Calculated properties

A C atom (in C7H6O; bonded to H and 2 C; one of 5 alike) of reacted benzaldehyde (inserted into a surface Si-O bond) on amorphous SiO2 bearing 4.1 OH groups per square nanometer (coverage 0.69 per nm²) was studied in r2SCAN ΔSCF on r2SCAN+rVV10 geometries (remark: not checked against measurements; one small patch, and a learned potential made the glass; the surface is metastable, as it has a lower form; other products may be lower), where its core-level C 1s binding-energy shift (relative to C bonded to H and 2 C in gaseous benzaldehyde, 1.39 and 1.39 Å from its heavy neighbours) equals -0.59 eV, its initial-state part of the C 1s shift (relative to C bonded to H and 2 C in gaseous benzaldehyde, 1.39 and 1.39 Å from its heavy neighbours) equals 0.01 eV and its final-state (screening) part of the C 1s shift (relative to C bonded to H and 2 C in gaseous benzaldehyde, 1.39 and 1.39 Å from its heavy neighbours) equals -0.60 eV.
A C atom (in C9H17N2O3Zr; bonded to H, O and 2 C; one of 2 alike) of the adsorbed product of the step O-Zr(C5H5)(NMe2)2* + O3 → O-Zr(NMe2)2(C5H5O3)* (earlier: ZrCp(NMe2)3 binds at O-H and loses NMe2 as HNMe2) on hydroxylated monoclinic ZrO2(-111), with 4.5 bridging OH per nm² (coverage 0.75 per nm²) was studied in PBEsol ΔSCF on r2SCAN+rVV10 geometries (remark: not checked against measurements; the product may have lower forms), where its core-level C 1s binding-energy shift (relative to C bonded to H, 2 C and Zr in gaseous ZrCp(NMe2)3) equals 1.19 eV.
Within r2SCAN ΔSCF on r2SCAN+rVV10 geometries, a C atom (bonded to 3 H and C; one of 2 alike) of intact adsorbed tricarbonyl(2,3-dimethylbutadiene)ruthenium on hydroxylated m-HfO2(-111) slab with 2.3 singly coordinated and 2.3 bridge-bonded OH groups per nm² of surface (coverage 0.76 per nm²) (remark: not checked against measurements) is found to have a core-level C 1s binding-energy shift (relative to C bonded to 3 H and C in gaseous Ru(dmbd)(CO)3) of -0.63 eV, an initial-state part of the C 1s shift (relative to C bonded to 3 H and C in gaseous Ru(dmbd)(CO)3) of 0.35 eV and a final-state (screening) part of the C 1s shift (relative to C bonded to 3 H and C in gaseous Ru(dmbd)(CO)3) of -0.98 eV.
A C atom (in C2H5Zn; bonded to 3 H and C) of reacted ZnEt2 (split into C2H5Zn (on Mo) and C2H5 (on Mo)) on Mo(110)-(2×1)-O (θ = 1/2, 3-fold hollow sites) (coverage 0.89 per nm²) was studied in r2SCAN ΔSCF on r2SCAN+rVV10 geometries (remark: not checked against measurements; other products may be lower), where its binding-energy shift of the C 1s XPS peak, vacuum-referenced by adding the adsorbate-free surface's work function, relative to C attached to 3 H and one C in gas-phase ZnEt2 equals -1.09 eV, its initial-state part of the C 1s shift (relative to C bonded to 3 H and C in gaseous ZnEt2, after adding the adsorbate-free surface's work function) equals 0.49 eV and its final-state (screening) part of the C 1s shift (relative to C bonded to 3 H and C in gaseous ZnEt2, after adding the adsorbate-free surface's work function) equals -1.58 eV.
Within RPBE ΔSCF on r2SCAN+rVV10 geometries, a C atom (in C14H17Ru; bonded to 3 H and C) of the adsorbed product of the step Ru(EtCp)2 → C14H17Ru* + H* (Ru(EtCp)2 dissociates at a C-H bond of an ethyl's CH3) on Ru(0001) with a quarter monolayer of atomic oxygen adsorbed at hcp hollows in a (2×2) arrangement (coverage 0.99 per nm²) (remark: not checked against measurements; the product may have lower forms) is found to have a core-level C 1s binding-energy shift (relative to C bonded to 3 H and C in gaseous Ru(EtCp)2, after adding the adsorbate-free surface's work function) of -0.78 eV.
Within RPBE ΔSCF on r2SCAN+rVV10 geometries, a C atom (in C3H9Si; bonded to 3 H and Si, and to W of the surface; one of 2 alike) of reacted SiHMe3 (split into C3H9Si (on W) and H (on W)) on adsorbate-free W(110) (coverage 0.88 per nm²) (remark: not checked against measurements; other products may be lower) is found to have a core-level C 1s binding-energy shift (relative to C bonded to 3 H and Si in gaseous SiHMe3, after adding the adsorbate-free surface's work function) of -1.31 eV.
Within HSE06 ΔSCF on r2SCAN+rVV10 geometries, a C atom (in C3H9AlNO; bonded to 3 H and C; one of 2 alike) of the adsorbed product of the step N-AlMe(OiPr)* + NH3 → N-Al(NH2)(OiPr)* + CH4 (earlier: AlMe2(OiPr) monomer binds at N-H and loses Me as CH4) on NH2/H-terminated AlN(10-10) (one NH2 on each top-layer Al, one H on each top-layer N) (coverage 1.08 per nm²) (remark: not checked against measurements; the product may have lower forms) is found to have a C 1s ΔBE relative to C bound to 3 H and C in gas-phase DMAI of -0.90 eV.
Within r2SCAN ΔSCF on r2SCAN+rVV10 geometries, a C atom (in C2F3O2; bonded to 3 F and C) of the adsorbed product of the step OH* + CF3COOH → O2CCF3* + H2O on hydroxylated anatase TiO2(001), with 4.7 terminal OH per nm² (coverage 0.78 per nm²) (remark: not checked against measurements; the real surface's full reconstruction is left out; the product may have lower forms) is found to have a C 1s binding energy shift relative to C bonded to 3 F and C in gas-phase CF3COOH of -1.53 eV, a C 1s chemical shift in the initial-state approximation, referenced to carbon bonded to 3 F and one C in the free CF3COOH molecule of -0.18 eV and a core-hole screening contribution to the C 1s binding energy shift with respect to C bound to 3 F and another C in gaseous CF3COOH of -1.35 eV.
Within r2SCAN ΔSCF on r2SCAN+rVV10 geometries, a C atom (bonded to 2 H, C and Al; C-C 1.54 Å, C-Al 2.02 Å) of intact adsorbed AlEt3 on amorphous Al2O3 bearing 7.2 OH groups per square nanometer (coverage 0.90 per nm²) (remark: not checked against measurements; one small patch, and a learned potential made the glass; the surface is metastable, as it has a lower form) is found to have a C 1s binding energy shift relative to C bonded to 2 H, C and Al in gas-phase triethylaluminum of -1.25 eV, an initial-state part of the C 1s shift (relative to C bonded to 2 H, C and Al in gaseous AlEt3) of -0.35 eV and a final-state (screening) part of the C 1s shift (relative to C bonded to 2 H, C and Al in gaseous AlEt3) of -0.90 eV.
A C atom (in CH3S; bonded to 3 H and S) of reacted MeSH (split into CH3S (on Co) and H (on Co)) on adsorbate-free Co(0001) (coverage 1.19 per nm²) was studied in RPBE ΔSCF on r2SCAN+rVV10 geometries (remark: not checked against measurements; other products may be lower), where its core-level C 1s binding-energy shift (relative to C bonded to 3 H and S in gaseous MeSH, after adding the adsorbate-free surface's work function) equals -1.97 eV.
Within HSE06 ΔSCF on r2SCAN+rVV10 geometries, a C atom (bonded to H and 2 C; one of 4 alike) of intact adsorbed InCp on amorphous InGaZnO4 with 6.9 OH per nm² (coverage 0.86 per nm²) (remark: not checked against measurements; one small patch, and a learned potential made the glass; the surface is metastable, as it has a lower form; partly dissociated, with a bond stretched by over 18%) is found to have a core-level C 1s binding-energy shift (relative to C bonded to H, 2 C and In in gaseous InCp) of -1.27 eV.
A C atom (bonded to 1 C at 1.38 Å and 2 Si at 1.84 to 1.87 Å; bonded to the added C; 3.3 Å into the 4H-SiC from the interface at the C face (000-1) of 4H-SiC) at interstitial C (charge 0; 2.4 Å into the 4H-SiC from the interface at the C face (000-1) of 4H-SiC) in a stack of SiO2 on the polar planes of SiC (4H polytype) was studied in PBEsol ΔSCF on HSE06 geometries (remark: atoms' shifts narrowly missed their lab check; one small model of the interface), where its C 1s BE shift vs. the same atom without the defect equals 0.34 eV, its C 1s binding-energy shift excluding final-state screening, vs. the same atom with no defect equals 0.56 eV and its C 1s chemical shift due to final-state effects, relative to the same atom in the defect-free system equals -0.22 eV.
Within r2SCAN ΔSCF on r2SCAN+rVV10 geometries, a C atom (in C3H7O; bonded to H, O and 2 C) of reacted acetone (turned into C3H7O (with H from the slab, on Si)) on Si(100)-(2×1), with one H on each dimer atom (coverage 0.85 per nm²) (remark: not checked against measurements; other products may be lower) is found to have a core-level C 1s binding-energy shift (relative to C bonded to O and 2 C in gaseous acetone) of -2.75 eV, an initial-state part of the C 1s shift (relative to C bonded to O and 2 C in gaseous acetone) of -0.58 eV and a final-state (screening) part of the C 1s shift (relative to C bonded to O and 2 C in gaseous acetone) of -2.17 eV.
A C atom (in C8H21N2Si; bonded to N and 3 C; one of 2 alike) of reacted SiH2(NHtBu)2 (split into C8H21N2Si (on Si and Ti) and H (on Si)) on bare (001) surface of C54-TiSi2 (coverage 0.64 per nm²) was studied in r2SCAN ΔSCF on r2SCAN+rVV10 geometries (remark: not checked against measurements; the thin slab distorts; the surface is metastable, as it has a lower form; other products may be lower; the hole is probably overscreened in this small cell), where its core-level C 1s binding-energy shift (relative to C bonded to N and 3 C in gaseous SiH2(NHtBu)2, after adding the adsorbate-free surface's work function) equals -0.78 eV and its final-state (screening) part of the C 1s shift (relative to C bonded to N and 3 C in gaseous SiH2(NHtBu)2, after adding the adsorbate-free surface's work function) equals -1.77 eV.
Within PBEsol ΔSCF on r2SCAN+rVV10 geometries, a C atom (in C8H10O2Ru; bonded to 3 H and C; one of 2 alike) of the adsorbed product of the step Ru(dmbd)(CO)3 → Ru(dmbd)(CO)2* + CO* (dmbd = 2,3-dimethylbutadiene) on adsorbate-free Pt(111) (coverage 0.94 per nm²) (remark: not checked against measurements; the program warned about the relaxation's electronic state; the product may have lower forms) is found to have a core-level C 1s binding-energy shift (relative to C bonded to 3 H and C in gaseous Ru(dmbd)(CO)3, after adding the adsorbate-free surface's work function) of -1.03 eV.
A C atom (in C6H15NSi; bonded to 3 H and C; one of 4 alike) of reacted SiH3(NiPr2) (split into C6H16NSi (on N and Ta) and H (on Ta)) on bare cubic TaN(100), distorted (coverage 0.65 per nm²) was studied in r2SCAN ΔSCF on r2SCAN+rVV10 geometries (remark: not checked against measurements; the thin slab distorts; the surface is metastable, as it has a lower form; the slab is probably too thin, so it may be 0.4 eV off; other products may be lower; the hole is probably overscreened in this small cell), where its C 1s core-level shift (CLS) referenced to C with 3 H and one C as neighbors in the free SiH3(NiPr2) molecule, with the surface's pre-adsorption work function added equals -1.25 eV and its final-state term of the C 1s CLS (ref. C bound to 3 H and C in SiH3(NiPr2) gas, adsorbate-free surface WF added) equals -1.53 eV.